Calculations on 1T-HfS2 (P-3m1) with HSE06+D3(BJ) yield a calculated bandgap energy of 1.85 eV. Measurements on it find a band gap of 1.9 eV.

Calculations on Pb3SrO4 (lead strontium oxide) (Cmmm, No. 65) with optB88-vdW (remark: doubtful: the gap is so narrow that the bands may be inverted) yield an average electron effective mass of 0.11 m_e.

Calculations on H2Ba2SOI2 (Cm, No. 8) with DSH yield a calculated bandgap energy of 5.41 eV.

Calculations on Sn3Ge2C (I-4m2, No. 119) with DFT (PBEsol) yield a D(E) averaged from about 0.2 eV below to about 0.2 eV above E_F of 0.167 states/eV per atom.

Calculations on Sr2OTe (P4/nmm, No. 129) with MS-B86bl yield an enthalpy of formation of -2.22 eV per atom.

With DFT (PBEsol), we obtain for HfZr3P2 (I4mm) a stiffness matrix element C33 of 300.5 GPa, a stiffness matrix element C44 of 67.71 GPa, a polycrystalline Poisson's ratio ν (Hill average) of 0.304, a longitudinal sound velocity v_l (polycrystalline) of 5.451 km/s, a speed of sound (shear waves, polycrystal) of 2.891 km/s and a θ_D from the mean sound velocity of 368.9 K.

With DFT (PBEsol), we obtain for Mg2YAg3 (P4/mmm) a resistivity–mean free path product in the basal plane of 9.930 10⁻¹⁶ Ω m², an out-of-plane (c-axis) ρλ product of 11.93 10⁻¹⁶ Ω m², a polycrystalline Poisson's ratio ν (Hill average) of 0.300, a longitudinal sound velocity v_l (polycrystalline) of 4.163 km/s, a speed of sound (shear waves, polycrystal) of 2.223 km/s and a θ_D from the mean sound velocity of 275.0 K.

Calculations on bismuth oxyfluoride (R-3m, No. 166) with hybrid DFT (HSE06) yield a calculated bandgap energy of 4.40 eV. Experiment gives BiOF (P4/nmm) a band gap of 3.6 eV (approximate value).

Calculations on NbRu2RhAl2 (P4mm) with hybrid DFT (HSE06) yield a calculated bandgap energy of 0.00 eV.

Calculations on Cs2AgF3 (cesium silver fluoride) (Immm, No. 71) with r2SCAN+SOC yield an average electron effective mass of 0.53 m_e.

With hybrid DFT (HSE06), we obtain for InGaAl4N6 (indium gallium aluminum nitride) (P3m1, No. 156) a calculated bandgap energy of 2.54 eV.

With SG4, we obtain for Sc2H2IBr3 (P3m1, No. 156) (remark: doubtful: it includes the strain energy of another functional's geometry) an enthalpy of formation of -1.34 eV per atom.